Calculated properties

compound & symmetry & case & functional & E$_{vac}$ − E$_{VBM}$ [eV] & experiment \\
\hline
C24H18CuN2O8 & P-1 & (101) surface, ending in NH (out of C5O2NH4) over C (out of C3OH), H (out of OH2) and C, from the bulk band edges & r²SCAN+rVV10 & 5.21 & - \\
monoclinic Bi$_{2}$InCrO$_{6}$ & P2$_{1}$/c & (010) facet, O-terminated, with O and BiO beneath, from the bulk band edges & HSE & 6.00 & - \\
monoclinic K$_{2}$NaTlO$_{3}$ & P2$_{1}$/c & (010) facet, K-terminated, with K and NaTlO beneath, from the bulk band edges & r²SCAN & 4.11 & - \\
K2OsCOBr5 & Pnma & (001) surface, ending in O over Br, C, Br, Br and 2 K, from the bulk band edges & HSE & 7.02 & - \\
GaAl3O6 & P-1 & (101) surface, ending in GaAl over 2 O, from the bulk band edges & r²SCAN & 8.22 & - \\
CuHPO4 & R-3 & (02-21) surface, ending in O (out of CuO) over H, 3 O, P, Cu (out of CuO), O, O, HPO, CuO, Cu, HPO, O, 2 O, 2 O, O, HPO, Cu, CuO, HPO, O, O and CuO, from the bulk band edges & HSE & 8.75 & - \\
CaCu2F8 & I422 & (112) surface, ending in F over 2 F, from the bulk band edges & r²SCAN & 9.50 & - \\
monoclinic Ca$_{5}$AgO$_{6}$ & C2/m & (131) facet, Ca$_{5}$AgO$_{6}$-terminated, with Ca$_{5}$AgO$_{6}$ beneath, from the bulk band edges & r²SCAN & 3.96 & - \\
trigonal Mg$_{2}$CdO$_{3}$ & P$\bar{3}$m1 & (10$\bar{1}$2) facet, Mg$_{2}$CdO$_{3}$-terminated, with Mg$_{2}$CdO$_{3}$ beneath, from the bulk band edges & r²SCAN & 5.23 & - \\
monoclinic silica & Cc & (110) facet, O-terminated, with Si beneath, from the bulk band edges & HSE & 9.48 & SiO2 (amorphous): ionisation energy 9.4 eV \\
β-sodium azide & - & (11$\bar{2}$0) facet, NaN$_{3}$-terminated, with NaN$_{3}$ beneath, from the bulk band edges & r²SCAN & 5.51 & - \\
BaY2Si2O7F2 & P-1 & (10-3) surface, ending in half a plane of O over half a plane of O and F, from the bulk band edges & r²SCAN & 7.33 & - \\